Computed values

BP (F-43m) with Si replacing 1.56% of the P atoms (6.7×10²⁰ cm⁻³) (periodic array of neutral dopants, at the undoped r2SCAN lattice, no spin-orbit coupling) was studied in HSE06 on r2SCAN geometries (remark: not checked against measurements), where its rms hole–impurity matrix element times supercell volume at momentum transfer 0.60 Å⁻¹, 0.33 eV from the band edge equals 32 eV Å³.